First-principles data

According to HSE06, TiPdSi (space group P6̄2m) has a transverse acoustic velocity v_T in polycrystalline form of 3.429 km/s and a Debye temperature from elastic constants of 466.5 K.
When YSe (rock-salt, Fm-3m) at ambient pressure is measured, a = 5.703 Å. According to r2SCAN, NaCl-type YSe (at 3 GPa) has a unit cell dimension a of 5.696 Å, a theoretical density of 6.033 g/cm3, a mean nearest-neighbour distance of 2.848 Å, a shortest Se–neighbor distance in the first coordination shell of 2.848 Å, a maximum first-shell bond length around selenium of 2.848 Å and a volume strain ε_V of -3.250 %.
At the PBEsol level, EuCo₄P₃ (space group P4/mmm) (+1% biaxial strain in the (001) plane) shows a volume per atom of 13.3 A^3/atom.
At the rev-vdW-DF2 level, AuInTeSe (space group P4mm) shows a density of states N(E) averaged over approximately E_F ± 0.2 eV of 0.415 states/eV per atom.
At the rMS-RPBEl level, SnAl₂GeP₄ (space group Fmm2) shows a volume per atom of 21.5 A^3/atom.
According to HSE06, Sc₂ZrIn (space group P4/mmm) has a C13 of 65.73 GPa, a C33 of 88.82 GPa, a C44 of 82.56 GPa, a Hill-averaged Poisson ratio of 0.245, a longitudinal wave speed c_L in a polycrystal of 5.100 km/s and a transverse acoustic velocity v_T in polycrystalline form of 2.963 km/s.
At the HSEsol level, Pb3MgS4 (space group Pmm2) shows a computed E_g of 0.92 eV.
At the B1WC level, Ge₂SeTe (space group Pmn2₁) (+1.2% biaxial strain in the (010) plane) shows a computed E_g of 1.20 eV.